Formula & Symmetry & System & Method & Bader charge of the Pb atom in charge state 0 [e] & Bader charge of the Pb atom in charge state -2 [e] \\
\hline
monoclinic zirconium(IV) oxide & P2_1/c & Pb_Zr center & DFT (r2SCAN) & 2.23 & 1.43 \\